Relaxed structures from a DFT study of these cases:
- an O vacancy with 2 N in place of 2 O beside it near the interface of amorphous SiO2 on amorphous InGaZnO4
- an O vacancy near the interface of amorphous SiO2 on amorphous InGaZnO4

They can include metastable forms and reference structures, such as a clean host or a free molecule. Learned potentials proposed many of the starting structures, and made any amorphous part.

A periodic cell (Ga20In20N2O147Si35Zn20, charge +5, net moment 1 μB), relaxed in HSE06:
244
Lattice="11 0 0 0 11 0 0 0 26.3236" pbc="T T T"
O 6.872 4.546 0.035
O 7.758 10.128 0.173
Zn 8.817 2.059 0.251
Zn 0.562 5.802 0.307
O 4.597 10.342 0.308
O 10.006 0.582 0.417
O 6.788 1.909 0.573
O 1.971 2.418 0.603
O 1.685 7.436 0.558
Ga 6.263 0.127 0.695
O 1.889 10.332 0.683
O 4.694 3.664 0.761
O 9.687 6.006 0.931
O 10.148 9.072 0.985
O 6.867 7.462 1.057
In 5.603 5.809 1.199
In 0.834 0.923 1.526
O 9.081 3.267 1.75
Zn 2.881 3.784 1.773
In 8.857 7.633 1.755
Ga 0.937 8.775 1.781
O 1.031 4.773 2.02
Zn 4.376 9.696 2.475
O 6.001 10.944 2.482
Ga 10.586 3.752 2.62
O 4.076 5.573 2.578
Zn 7.711 2.579 2.8
O 2.563 8.71 2.818
O 0.477 10.428 3.019
O 10.837 7.636 3.065
O 0.4 2.185 3.165
O 3.401 0.176 3.373
O 6.626 5.573 3.437
O 8.142 8.744 3.358
O 3.425 3.116 3.534
Zn 0.728 6.003 3.549
Zn 3.533 7.176 3.534
O 6.111 2.949 3.655
Zn 7.475 10.489 3.684
Ga 4.994 4.435 3.779
O 8.435 1.183 3.986
In 4.97 1.293 3.977
Ga 2.039 10.175 4.011
Zn 6.692 7.495 4.077
O 5.006 8.419 4.055
O 10.087 4.66 4.215
In 10.453 0.831 4.534
O 2.236 6.305 4.76
In 9.718 8.297 4.763
Ga 2.406 2.424 4.91
In 8.115 5.093 4.898
O 6.27 0.065 5.228
O 1.492 0.85 5.285
O 8.127 7.052 5.403
O 4.673 4.899 5.572
O 1.769 9.255 5.564
O 9.777 10.157 5.604
Zn 5.219 9.432 5.73
O 4.061 2.068 5.824
O 1.577 3.773 5.887
Zn 10.635 3.862 6.015
In 7.701 1.471 6.064
Ga 1.708 7.547 6.082
O 9.801 2.065 6.243
O 7.293 3.659 6.171
Ga 2.893 5.054 6.214
O 10.919 7.232 6.178
Ga 5.379 3.667 6.841
O 3.873 10.291 6.923
In 1.709 10.745 7.074
O 9.399 5.031 7.169
O 5.854 8.236 7.181
O 2.723 6.597 7.286
Ga 4.39 1.005 7.358
O 5.995 1.92 7.448
Zn 9.639 10.107 7.526
Ga 9.963 6.75 7.655
O 3.631 4.087 7.774
O 7.708 10.677 7.849
Zn 5.042 6.588 7.893
Ga 7.971 4.169 8.075
O 9.042 8.274 8.103
Ga 7.271 8.834 8.129
Zn 10.195 1.914 8.234
O 6.161 4.868 8.205
O 0.059 0.173 8.294
O 2.778 1.337 8.327
O 1.834 9.048 8.479
O 8.32 2.415 8.661
Ga 2.369 3.101 8.672
O 0.528 3.347 8.796
In 3.992 9.418 8.909
Ga 6.867 1.006 9.018
O 0.197 6.338 9.045
O 5.108 0.16 9.159
In 2.087 7.145 9.407
N 4.181 7.39 9.488
Ga 10.679 4.686 9.745
O 8.81 4.884 9.778
Zn 0.992 10.122 9.887
Zn 5.228 4.293 9.959
O 6.93 8.493 9.95
O 5.885 2.488 10.144
O 3.236 3.291 10.373
In 3.967 1.259 10.606
O 2.873 10.389 10.643
O 7.637 0.444 10.654
Ga 5.509 7.518 10.786
O 10.365 10.222 10.874
O 6.169 5.802 11.023
In 8.397 9.526 11.008
In 7.668 2.476 11.246
Ga 7.998 5.702 11.262
O 9.697 2.393 11.413
O 0.475 4.821 11.431
O 1.706 7.857 11.461
Ga 10.549 0.841 11.734
O 1.249 1.558 11.834
Zn 1.918 3.492 11.791
O 9.017 7.155 11.775
O 4.935 8.623 12.149
In 0.133 6.848 12.326
O 8.131 4.292 12.482
In 2.959 9.338 12.475
O 3.898 0.93 12.743
Zn 10.169 3.807 12.715
O 6.182 2.442 12.792
O 7.73 9.486 12.977
O 10.036 0.072 13.421
Si 5.208 1.407 13.57
O 2.633 3.28 13.646
Zn 8.613 7.854 13.663
O 10.54 8.386 13.688
Ga 5.881 9.19 13.65
O 10.382 5.5 13.781
O 1.458 10.269 13.805
O 6.069 0.106 13.947
Zn 8.041 0.191 13.909
In 1.667 1.385 13.859
N 2.101 6.472 14.013
O 10.919 2.605 14.217
In 7.047 3.7 14.225
Si 10.892 9.874 14.156
O 6.718 7.688 14.43
O 8.291 2.017 14.493
O 4.159 9.283 14.531
O 4.84 2.431 14.834
O 2.255 7.134 14.918
Si 3.422 3.241 15.053
Si 9.674 2.478 15.234
O 6.384 5.185 15.31
Si 9.895 5.459 15.312
O 8.693 6.563 15.47
O 9.2 4.007 15.619
Si 7.022 6.613 15.609
O 3.485 4.711 15.686
O 10.45 9.998 15.709
O 2.541 2.078 15.908
Si 4.176 9.67 16.12
O 0.161 5.65 16.249
O 10.006 1.482 16.432
O 5.535 10.486 16.44
O 2.877 10.588 16.449
O 8.069 10.742 16.63
Si 9.678 10.924 16.791
O 6.601 7.184 17.036
O 4.232 8.391 17.078
Si 2.687 0.999 17.215
Si 3.627 4.859 17.322
Si 6.668 0.074 17.416
O 4.563 3.579 17.542
O 6.446 1.676 17.601
O 2.102 4.796 17.847
Si 0.61 5.431 17.786
Si 5.248 7.43 17.897
O 1.337 1.101 18.035
O 4.402 6.071 17.996
O 3.937 1.243 18.187
Si 5.144 2.321 18.33
O 10.209 10.606 18.258
O 0.588 6.919 18.39
O 10.56 4.436 18.487
O 6.613 10.428 18.881
Si 0.145 0.677 19.053
O 10.198 1.941 19.339
O 5.769 8.005 19.313
O 2.627 8.072 19.647
O 5.469 2.796 19.822
Si 10.36 3.477 19.78
Si 1.182 7.36 19.815
Si 5.901 9.493 19.988
O 4.369 9.884 20.343
O 0.752 0.019 20.368
O 3.191 4.005 20.478
O 0.209 8.419 20.541
O 9.033 3.939 20.585
O 0.691 3.53 20.679
O 1.387 6.026 20.684
Si 4.727 3.76 20.89
Si 3.381 8.743 20.921
O 5.39 5.238 20.991
Si 1.822 4.553 21.143
Si 0.748 9.732 21.337
O 6.679 9.622 21.381
O 4.131 7.564 21.74
O 2.257 9.441 21.848
Si 5.105 6.348 22.137
Si 8.76 3.915 22.174
O 4.815 3.012 22.31
O 6.523 6.989 22.523
O 7.44 3.076 22.564
O 10.807 10.01 22.588
O 1.999 4.641 22.742
O 10.128 3.354 22.83
O 8.623 5.42 22.787
O 8.97 8.084 22.791
Si 6.725 10.35 22.84
O 6.038 0.809 22.853
Si 6.074 2.389 23.102
Si 7.992 6.857 23.141
O 8.303 10.637 23.078
Si 9.461 9.551 23.297
O 4.443 5.552 23.411
Si 3.01 4.987 23.937
O 6.084 9.469 24.024
Si 10.575 3.42 24.372
O 0.743 2.327 24.631
O 5.831 2.725 24.674
O 3.051 3.61 24.821
O 2.446 6.221 24.848
O 7.787 6.843 24.769
O 9.776 9.551 24.878
O 10.882 4.887 25.016
O 2.933 0.829 25.087
O 9.12 3.147 25.102
O 2.956 8.987 25.101
Si 2.22 2.298 25.31
In 6.3 8.222 25.545
In 8.739 5.178 25.666
Si 2.904 7.489 25.762
Si 3.092 10.412 25.893
Si 5.95 3.2 26.199
O 4.457 7.206 26.243
Si 9.411 10.126 26.318

A periodic cell (Ga20In20N2O147Si35Zn20, charge +5, net moment 1 μB), relaxed in HSE06:
244
Lattice="11 0 0 0 11 0 0 0 26.3236" pbc="T T T"
O 6.873 4.512 0.025
Zn 8.805 2.013 0.208
O 7.756 10.09 0.168
Zn 0.571 5.767 0.287
O 4.575 10.313 0.308
O 10 0.547 0.403
O 6.78 1.869 0.532
O 1.96 2.378 0.58
O 1.687 7.403 0.563
Ga 6.251 0.088 0.669
O 4.689 3.625 0.734
O 1.872 10.296 0.666
O 9.697 5.96 0.941
O 6.869 7.423 1.044
O 10.142 9.037 0.982
In 5.605 5.773 1.184
In 0.824 0.89 1.511
O 9.075 3.219 1.711
Zn 2.878 3.742 1.748
In 8.854 7.593 1.743
Ga 0.93 8.745 1.772
O 1.026 4.721 1.989
O 4.072 5.531 2.547
Zn 4.362 9.675 2.457
O 5.991 10.92 2.46
Ga 10.573 3.708 2.588
Zn 7.706 2.535 2.766
O 2.555 8.687 2.809
O 0.466 10.399 3.005
O 10.831 7.606 3.051
O 0.393 2.15 3.153
O 8.126 8.708 3.339
O 3.385 0.158 3.352
O 6.615 5.538 3.419
O 3.419 3.078 3.514
Zn 0.7 5.955 3.502
Zn 3.534 7.142 3.484
O 6.11 2.913 3.627
Zn 7.457 10.452 3.66
Ga 4.991 4.396 3.753
O 8.424 1.145 3.962
In 4.96 1.265 3.955
O 4.995 8.387 4.036
Ga 2.028 10.157 3.998
Zn 6.678 7.459 4.07
O 10.069 4.609 4.184
In 10.441 0.796 4.518
O 2.23 6.247 4.687
In 9.698 8.267 4.74
Ga 2.395 2.386 4.888
In 8.101 5.047 4.882
O 6.248 0.03 5.206
O 1.48 0.818 5.279
O 8.12 7.008 5.38
O 4.664 4.853 5.543
O 1.751 9.233 5.544
O 9.768 10.123 5.583
Zn 5.198 9.392 5.723
O 4.052 2.041 5.81
O 1.562 3.739 5.86
In 7.679 1.429 6.031
Zn 10.62 3.812 5.986
Ga 1.688 7.506 5.962
O 10.91 7.171 6.114
O 9.774 2.023 6.238
O 7.267 3.616 6.157
Ga 2.89 5.014 6.167
Ga 5.356 3.633 6.828
O 3.86 10.25 6.923
O 9.363 4.981 7.118
O 5.895 8.197 7.139
In 1.695 10.711 7.075
O 2.731 6.596 7.179
Ga 4.379 0.967 7.337
O 5.986 1.886 7.435
Zn 9.651 10.07 7.506
Ga 9.942 6.695 7.59
O 3.595 4.077 7.758
O 7.715 10.655 7.817
Zn 5.126 6.591 7.921
O 9.055 8.234 8.05
Ga 7.949 4.138 8.057
Ga 7.289 8.81 8.107
Zn 10.168 1.866 8.228
O 6.142 4.84 8.191
O 0.048 0.136 8.298
O 2.773 1.318 8.311
O 1.823 9.037 8.481
O 8.3 2.401 8.7
Ga 2.338 3.076 8.655
O 0.493 3.296 8.791
O 0.197 6.241 8.936
Ga 6.855 0.961 8.984
In 3.949 9.421 8.953
O 5.098 0.139 9.135
In 2.097 7.049 9.177
N 4.172 7.381 9.482
Ga 10.643 4.649 9.727
O 8.776 4.894 9.747
O 6.956 8.452 9.92
Zn 0.987 10.048 9.933
Zn 5.198 4.308 9.967
O 5.83 2.492 10.128
O 3.181 3.281 10.367
O 7.582 0.414 10.63
In 3.973 1.276 10.569
O 2.87 10.404 10.669
Ga 5.486 7.559 10.812
O 10.344 10.201 10.894
O 6.122 5.82 11.014
In 8.365 9.517 11.024
In 7.639 2.454 11.191
Ga 7.953 5.708 11.238
O 1.402 7.782 11.152
O 0.367 4.736 11.441
O 9.646 2.317 11.472
Ga 10.559 0.799 11.76
Zn 1.875 3.463 11.806
O 8.965 7.142 11.807
O 1.233 1.54 11.935
N 2.387 7.761 12.146
O 5.139 8.797 12.127
O 8.075 4.275 12.427
In 0.015 6.697 12.406
O 4.005 0.836 12.716
Zn 10.076 3.754 12.738
In 3.239 9.717 12.68
O 6.191 2.433 12.777
O 2.116 6.876 13.017
O 7.847 9.55 13.035
O 10.114 0.107 13.503
Si 5.261 1.391 13.587
O 2.61 3.23 13.647
Zn 8.677 7.886 13.716
O 10.594 8.398 13.674
Ga 6.024 9.222 13.693
O 10.214 5.437 13.844
O 1.501 10.346 13.948
O 6.156 0.139 14.031
Zn 8.13 0.261 13.965
In 1.472 1.458 14.008
In 7.003 3.742 14.188
Si 10.947 9.863 14.214
O 10.84 2.712 14.315
O 6.812 7.708 14.461
O 8.257 2.094 14.589
O 4.281 9.334 14.579
O 4.838 2.436 14.811
Si 3.421 3.252 15.038
O 6.435 5.22 15.331
Si 9.622 2.539 15.364
Si 9.886 5.458 15.417
O 3.499 4.739 15.633
O 8.737 6.606 15.615
Si 7.074 6.641 15.663
O 9.192 4.038 15.838
O 10.446 9.944 15.754
O 2.545 2.123 15.945
O 0.231 5.672 16.23
Si 4.222 9.701 16.171
O 10.034 1.448 16.451
O 5.577 10.496 16.525
O 2.932 10.634 16.472
O 8.1 10.733 16.701
Si 9.708 10.895 16.836
O 6.598 7.231 17.062
O 4.219 8.411 17.111
Si 2.724 1.04 17.242
Si 3.666 4.879 17.269
Si 6.71 0.092 17.486
O 4.625 3.605 17.464
O 6.498 1.697 17.634
O 2.154 4.786 17.828
Si 0.677 5.451 17.765
Si 5.243 7.453 17.92
O 4.421 6.078 17.989
O 1.375 1.114 18.063
O 3.973 1.305 18.209
Si 5.189 2.377 18.314
O 10.261 10.601 18.3
O 0.664 6.936 18.38
O 10.613 4.471 18.475
O 6.645 10.461 18.958
Si 0.178 0.701 19.076
O 10.222 1.967 19.319
O 5.761 8.027 19.338
O 2.67 8.082 19.684
O 5.506 2.893 19.791
Si 10.389 3.505 19.757
Si 1.216 7.382 19.818
Si 5.912 9.505 20.03
O 0.773 0.067 20.408
O 4.387 9.909 20.396
O 3.209 4.057 20.471
O 0.237 8.455 20.516
O 9.054 3.961 20.553
O 0.714 3.545 20.666
O 1.385 6.052 20.705
Si 4.745 3.81 20.88
O 5.407 5.286 21.017
Si 3.397 8.765 20.966
Si 1.833 4.575 21.139
Si 0.759 9.755 21.344
O 6.691 9.587 21.427
O 4.137 7.591 21.803
O 2.259 9.46 21.875
Si 8.767 3.916 22.139
Si 5.104 6.366 22.183
O 4.826 3.019 22.277
O 7.449 3.069 22.52
O 6.512 7.002 22.608
O 10.799 10.013 22.586
O 1.998 4.633 22.741
O 6.042 0.807 22.83
O 10.13 3.348 22.8
O 8.618 5.417 22.755
O 8.972 8.079 22.78
Si 6.726 10.348 22.867
Si 6.082 2.389 23.067
O 8.303 10.633 23.114
Si 8.01 6.847 23.152
Si 9.462 9.541 23.299
O 4.437 5.537 23.431
Si 3.006 4.955 23.942
O 6.073 9.502 24.071
Si 10.57 3.392 24.345
O 0.734 2.296 24.603
O 5.84 2.728 24.637
O 3.047 3.566 24.803
O 7.841 6.827 24.785
O 2.435 6.174 24.87
O 9.786 9.511 24.877
O 10.874 4.853 25.003
O 2.919 0.787 25.065
O 9.112 3.112 25.069
O 2.947 8.948 25.091
Si 2.209 2.258 25.288
In 6.313 8.185 25.531
In 8.747 5.134 25.676
Si 2.904 7.455 25.763
Si 3.078 10.375 25.88
Si 5.947 3.169 26.172
O 4.461 7.177 26.231
Si 9.408 10.089 26.312

A periodic cell (Ga20In20N2O147Si35Zn20, charge +4, net moment 2 μB), relaxed in HSE06:
244
Lattice="11 0 0 0 11 0 0 0 26.3236" pbc="T T T"
Si 9.392 10.13 0.005
O 6.858 4.542 0.072
O 7.74 10.125 0.182
Zn 8.779 2.063 0.272
Zn 0.556 5.81 0.324
O 4.583 10.357 0.32
O 9.982 0.59 0.419
O 6.76 1.9 0.561
O 1.95 2.422 0.608
O 1.682 7.444 0.576
Ga 6.247 0.124 0.735
O 1.872 10.344 0.694
O 4.66 3.668 0.754
O 9.683 6.021 0.952
O 6.877 7.451 1.048
O 10.137 9.082 0.994
In 5.6 5.814 1.232
In 0.808 0.929 1.534
O 9.057 3.268 1.766
Zn 2.863 3.774 1.799
In 8.851 7.645 1.786
Ga 0.931 8.79 1.808
O 1.014 4.773 2.022
Zn 4.373 9.711 2.534
O 5.995 10.931 2.518
Ga 10.568 3.754 2.63
O 4.054 5.582 2.583
O 2.556 8.734 2.836
Zn 7.719 2.579 2.868
O 0.472 10.434 3.034
O 10.82 7.658 3.078
O 0.383 2.185 3.165
O 3.41 0.193 3.423
O 8.108 8.746 3.374
O 6.598 5.59 3.456
Zn 3.518 7.19 3.546
O 6.056 2.95 3.582
O 3.393 3.12 3.566
Zn 0.691 6.007 3.551
Zn 7.463 10.499 3.75
Ga 4.967 4.434 3.782
O 8.412 1.184 4.028
In 4.976 1.299 4.068
Zn 6.657 7.507 4.128
O 4.976 8.437 4.109
Ga 2.03 10.205 4.051
O 10.059 4.703 4.194
In 10.44 0.824 4.545
O 2.214 6.304 4.74
In 9.683 8.31 4.781
Ga 2.379 2.402 4.934
In 8.084 5.096 4.941
O 6.273 0.076 5.288
O 1.487 0.815 5.314
O 8.1 7.061 5.427
O 4.647 4.889 5.571
O 1.798 9.248 5.589
O 9.707 10.164 5.626
Zn 5.169 9.482 5.789
O 4.001 2.056 5.894
O 1.555 3.787 5.856
Zn 10.626 3.904 5.989
O 9.871 2.111 6.144
O 7.222 3.621 6.12
Ga 1.682 7.535 6.06
In 7.739 1.474 6.2
Ga 2.876 5.038 6.195
O 10.894 7.219 6.157
Ga 5.359 3.66 6.847
O 9.315 5.021 7.132
O 3.86 10.328 7.055
In 1.679 10.692 7.147
O 5.82 8.227 7.169
O 2.702 6.582 7.254
Ga 4.313 1.054 7.508
O 5.923 1.924 7.499
Ga 9.912 6.726 7.622
Zn 9.585 10.109 7.575
O 3.607 4.107 7.787
Zn 5.065 6.575 7.9
O 7.625 10.657 7.932
Zn 10.287 1.911 8.119
Ga 7.929 4.1 8.102
O 9.004 8.251 8.087
Ga 7.237 8.815 8.114
O 0.02 0.156 8.247
O 6.155 4.89 8.166
O 8.37 2.292 8.341
O 2.702 1.387 8.494
O 1.852 9.004 8.494
O 0.537 3.371 8.731
Ga 2.37 3.187 8.76
O 0.163 6.293 8.977
In 4.019 9.421 9.034
Ga 6.795 1.066 9.107
In 2.096 7.052 9.306
O 4.968 0.303 9.359
N 4.184 7.343 9.506
Ga 10.668 4.649 9.714
O 8.798 4.776 9.777
O 6.885 8.464 9.929
O 6.318 2.734 9.997
Zn 5.24 4.275 9.981
Zn 0.999 9.633 10.135
O 3.296 3.399 10.456
O 7.637 0.454 10.706
In 3.382 1.141 10.703
O 10.284 10.144 10.738
Ga 5.521 7.452 10.806
O 2.877 10.114 10.792
In 8.335 9.507 10.969
O 6.183 5.751 11.062
O 1.483 7.924 11.242
O 9.81 2.349 11.332
Ga 8.007 5.617 11.273
In 7.772 2.455 11.356
O 0.499 4.806 11.363
Ga 10.611 0.751 11.556
O 1.364 1.327 11.625
O 8.992 7.092 11.761
Zn 2.361 4.225 11.989
O 5.018 8.579 12.161
In 0.106 6.789 12.26
O 8.232 4.252 12.529
In 2.982 9.027 12.621
Zn 10.323 3.745 12.651
O 3.859 0.956 12.801
O 6.157 2.49 12.767
N 2.377 6.036 12.975
O 7.768 9.45 12.966
O 10.106 0.028 13.291
Si 5.218 1.421 13.547
O 3.018 6.932 13.504
Zn 8.652 7.818 13.643
O 10.582 8.341 13.638
In 1.762 1.335 13.663
O 2.675 3.245 13.656
O 10.458 5.449 13.746
Ga 5.936 9.183 13.651
Zn 8.099 0.18 13.786
O 1.501 10.207 13.804
O 6.111 0.124 13.867
O 0.005 2.525 14.125
Si 10.921 9.842 14.09
In 7.091 3.673 14.238
O 8.361 1.981 14.411
O 6.785 7.693 14.473
O 4.234 9.293 14.552
O 4.881 2.422 14.847
Si 9.759 2.428 15.145
Si 3.449 3.215 15.078
O 6.443 5.165 15.323
Si 9.972 5.414 15.269
O 8.76 6.507 15.45
O 9.292 3.948 15.561
Si 7.095 6.588 15.62
O 10.399 9.966 15.621
O 3.499 4.707 15.672
O 2.581 2.074 15.93
Si 4.237 9.689 16.13
O 0.221 5.615 16.225
O 10.075 1.45 16.363
O 5.573 10.556 16.418
O 2.92 10.571 16.476
O 8.098 10.763 16.66
Si 9.71 10.907 16.741
O 6.689 7.141 17.064
O 4.346 8.422 17.098
Si 2.728 0.999 17.211
Si 3.657 4.875 17.3
Si 6.698 0.104 17.424
O 4.597 3.598 17.54
O 6.493 1.706 17.631
Si 0.641 5.417 17.766
O 2.144 4.814 17.862
Si 5.327 7.42 17.899
O 4.439 6.086 17.973
O 1.392 1.101 18.058
O 3.979 1.25 18.188
O 10.28 10.581 18.195
Si 5.17 2.339 18.332
O 0.573 6.905 18.377
O 10.597 4.416 18.475
O 6.609 10.43 18.877
Si 0.172 0.66 19.024
O 10.213 1.919 19.299
O 5.825 7.988 19.33
O 2.611 8.051 19.634
O 5.475 2.811 19.83
Si 10.376 3.451 19.759
Si 1.164 7.343 19.801
Si 5.907 9.489 19.983
O 4.365 9.857 20.313
O 0.726 0.004 20.365
O 3.186 4.007 20.494
O 0.197 8.403 20.534
O 9.043 3.9 20.563
O 0.691 3.503 20.685
O 1.362 6.009 20.674
Si 4.724 3.763 20.897
Si 3.371 8.729 20.899
O 5.389 5.24 21
Si 1.809 4.545 21.147
Si 0.737 9.716 21.329
O 6.665 9.644 21.384
O 4.115 7.555 21.729
O 2.252 9.434 21.826
Si 5.092 6.349 22.142
Si 8.757 3.918 22.151
O 4.811 3.009 22.314
O 6.502 7.001 22.536
O 7.436 3.083 22.555
O 10.81 9.985 22.596
O 1.978 4.655 22.746
O 8.611 5.439 22.707
O 10.115 3.372 22.84
O 8.95 8.089 22.799
Si 6.727 10.359 22.848
O 6.04 0.818 22.884
Si 6.073 2.402 23.111
Si 7.98 6.852 23.133
O 8.309 10.648 23.066
Si 9.454 9.551 23.303
O 4.424 5.553 23.411
Si 2.991 4.994 23.944
O 6.1 9.464 24.027
Si 10.554 3.43 24.385
O 0.722 2.336 24.637
O 5.828 2.767 24.673
O 3.029 3.613 24.818
O 7.781 6.811 24.759
O 2.437 6.23 24.858
O 9.755 9.556 24.886
O 10.861 4.896 25.03
O 2.914 0.834 25.093
O 9.102 3.151 25.118
O 2.947 8.995 25.117
Si 2.2 2.303 25.318
In 6.305 8.219 25.551
In 8.722 5.174 25.713
Si 2.9 7.497 25.779
Si 3.082 10.422 25.911
Si 5.927 3.202 26.214
O 4.456 7.211 26.249

A periodic cell (Ga20In20N2O147Si35Zn20, charge +4, net moment 2 μB), relaxed in HSE06:
244
Lattice="11 0 0 0 11 0 0 0 26.3236" pbc="T T T"
O 6.863 4.537 0.068
O 7.753 10.121 0.167
Zn 8.785 2.055 0.271
Zn 0.562 5.805 0.314
O 4.591 10.349 0.318
O 9.991 0.587 0.421
O 6.767 1.893 0.559
O 1.956 2.413 0.606
O 1.685 7.44 0.578
Ga 6.258 0.115 0.727
O 1.881 10.336 0.691
O 4.668 3.662 0.76
O 9.689 6.014 0.947
O 6.878 7.452 1.049
O 10.146 9.075 0.983
In 5.61 5.808 1.233
In 0.818 0.921 1.532
O 9.064 3.264 1.762
Zn 2.868 3.771 1.791
In 8.857 7.642 1.77
Ga 0.938 8.784 1.804
O 1.02 4.763 2.009
Zn 4.384 9.697 2.524
O 6.011 10.915 2.51
Ga 10.577 3.744 2.622
O 4.06 5.574 2.577
O 2.566 8.725 2.833
Zn 7.727 2.574 2.862
O 0.481 10.425 3.029
O 10.829 7.651 3.066
O 0.392 2.178 3.164
O 3.419 0.185 3.406
O 6.607 5.572 3.442
O 8.118 8.736 3.362
Zn 0.697 5.999 3.534
Zn 3.526 7.179 3.539
O 6.058 2.935 3.563
O 3.393 3.119 3.56
Zn 7.483 10.489 3.743
Ga 4.971 4.42 3.771
O 8.424 1.181 4.02
In 4.994 1.278 4.05
Ga 2.043 10.197 4.043
Zn 6.67 7.49 4.11
O 4.99 8.42 4.096
O 10.072 4.689 4.188
In 10.45 0.813 4.54
O 2.217 6.285 4.727
In 9.692 8.295 4.767
Ga 2.392 2.388 4.925
In 8.092 5.078 4.933
O 6.288 0.062 5.282
O 1.499 0.802 5.303
O 8.114 7.044 5.406
O 4.661 4.876 5.56
O 1.796 9.239 5.578
O 9.696 10.153 5.605
Zn 5.206 9.447 5.782
O 4.025 2.038 5.872
O 1.569 3.76 5.878
Zn 10.634 3.886 5.974
Ga 1.688 7.523 6.042
O 9.879 2.095 6.147
O 7.224 3.597 6.106
O 10.9 7.212 6.148
In 7.748 1.458 6.192
Ga 2.89 5.028 6.18
Ga 5.367 3.638 6.835
O 3.892 10.28 7.037
O 9.312 5.007 7.105
O 5.876 8.195 7.149
In 1.691 10.682 7.139
O 2.721 6.575 7.23
Ga 4.338 1.009 7.464
O 5.933 1.899 7.5
Zn 9.591 10.087 7.548
Ga 9.922 6.703 7.61
O 3.619 4.088 7.766
Zn 5.103 6.568 7.893
O 7.64 10.647 7.937
Zn 10.288 1.893 8.126
Ga 7.945 4.096 8.093
O 9.023 8.232 8.097
Ga 7.254 8.805 8.134
O 0.017 0.134 8.228
O 6.169 4.868 8.157
O 2.709 1.321 8.418
O 8.374 2.292 8.35
O 1.866 8.996 8.484
Ga 2.383 3.118 8.684
O 0.552 3.323 8.792
O 0.189 6.229 8.924
In 3.998 9.404 9.035
Ga 6.813 1.057 9.106
In 2.11 7.013 9.27
O 4.982 0.262 9.362
N 4.204 7.334 9.487
Ga 10.686 4.64 9.747
O 8.815 4.778 9.775
O 6.292 2.703 10.005
Zn 5.257 4.271 9.976
O 6.906 8.483 9.954
Zn 0.982 9.601 10.113
O 3.312 3.278 10.377
O 7.672 0.475 10.705
In 3.471 1.105 10.701
Ga 5.528 7.456 10.802
O 2.834 10.13 10.829
O 10.337 10.226 10.776
O 6.206 5.756 11.034
In 8.387 9.531 10.97
O 1.469 7.856 11.136
O 9.822 2.423 11.334
In 7.776 2.488 11.343
Ga 8.034 5.656 11.262
O 0.526 4.822 11.411
Ga 10.644 0.84 11.593
O 1.385 1.55 11.703
Zn 2.023 3.619 11.805
O 9.031 7.112 11.76
O 4.961 8.515 12.188
In 0.203 6.838 12.386
O 8.219 4.286 12.53
In 2.917 8.958 12.631
Zn 10.254 3.807 12.71
O 3.839 1.023 12.816
O 6.165 2.515 12.759
O 7.717 9.484 12.932
O 10.058 0.111 13.289
Si 5.209 1.469 13.546
O 2.627 3.338 13.641
Zn 8.611 7.846 13.611
O 10.492 8.44 13.611
Ga 5.9 9.205 13.639
Zn 8.055 0.22 13.746
N 2.188 7.145 13.695
In 1.767 1.36 13.785
O 10.431 5.49 13.787
O 1.442 10.285 13.798
O 6.078 0.157 13.866
Si 10.866 9.918 14.088
O 10.973 2.562 14.166
In 7.069 3.714 14.241
O 8.323 2.007 14.422
O 6.782 7.733 14.472
O 4.23 9.316 14.563
O 4.864 2.501 14.821
O 2.149 7.175 14.897
Si 3.432 3.297 15.038
Si 9.712 2.458 15.17
O 6.415 5.214 15.314
Si 9.929 5.443 15.308
O 8.735 6.545 15.494
O 9.225 3.98 15.563
Si 7.071 6.632 15.628
O 10.36 10.033 15.621
O 3.496 4.76 15.679
O 2.57 2.125 15.89
Si 4.221 9.734 16.132
O 0.178 5.591 16.263
O 10.018 1.499 16.405
O 2.904 10.634 16.446
O 5.551 10.608 16.424
O 8.073 10.776 16.71
Si 9.679 10.945 16.765
O 6.641 7.19 17.062
O 4.312 8.496 17.137
Si 2.715 1.055 17.193
Si 3.645 4.915 17.307
Si 6.67 0.14 17.445
O 4.616 3.662 17.549
O 6.484 1.745 17.636
Si 0.631 5.412 17.791
O 2.134 4.806 17.868
Si 5.289 7.471 17.911
O 1.374 1.159 18.032
O 4.393 6.143 17.983
O 3.96 1.314 18.169
O 10.289 10.599 18.198
Si 5.165 2.388 18.33
O 0.574 6.903 18.393
O 10.594 4.412 18.509
O 6.551 10.478 18.902
Si 0.186 0.676 19.021
O 10.213 1.914 19.339
O 5.801 8.02 19.345
O 2.606 8.05 19.669
O 5.464 2.83 19.838
Si 10.373 3.449 19.789
Si 1.155 7.348 19.819
Si 5.877 9.517 20.005
O 0.783 0.002 20.335
O 4.338 9.874 20.362
O 3.18 4.032 20.499
O 0.182 8.416 20.535
O 9.033 3.903 20.579
O 0.691 3.503 20.712
O 1.338 6.017 20.701
Si 4.716 3.782 20.905
Si 3.355 8.732 20.939
O 5.386 5.256 21.013
Si 1.803 4.554 21.163
Si 0.729 9.73 21.321
O 6.657 9.656 21.397
O 4.109 7.564 21.766
O 2.224 9.422 21.863
Si 8.749 3.919 22.165
Si 5.094 6.358 22.163
O 4.799 3.023 22.32
O 7.425 3.089 22.567
O 6.506 7.009 22.551
O 10.77 10.04 22.553
O 8.612 5.44 22.729
O 10.108 3.365 22.845
O 1.984 4.657 22.761
O 8.952 8.101 22.799
O 6.018 0.825 22.886
Si 6.704 10.366 22.863
Si 6.059 2.408 23.115
Si 7.987 6.861 23.141
O 8.281 10.653 23.102
Si 9.445 9.569 23.298
O 4.433 5.554 23.431
Si 2.999 4.989 23.956
O 6.067 9.471 24.036
Si 10.558 3.424 24.386
O 0.729 2.331 24.634
O 5.819 2.764 24.678
O 3.037 3.605 24.825
O 7.793 6.825 24.769
O 2.439 6.221 24.872
O 9.787 9.57 24.873
O 10.865 4.891 25.025
O 2.92 0.826 25.09
O 9.107 3.146 25.122
O 2.953 8.987 25.116
Si 2.206 2.295 25.316
In 6.3 8.217 25.551
In 8.726 5.171 25.706
Si 2.905 7.491 25.784
Si 3.089 10.414 25.908
Si 5.931 3.196 26.217
O 4.459 7.206 26.255
Si 9.406 10.127 26.319
